compound  symmetry  system  method  density of electronic states g(E) within roughly 0.4 eV on either side of the Fermi level [states/eV per atom]
Na₄TcO₅  #79  neutral O vacancy (5-fold site), cell size N_atoms = 30  AM05  0.550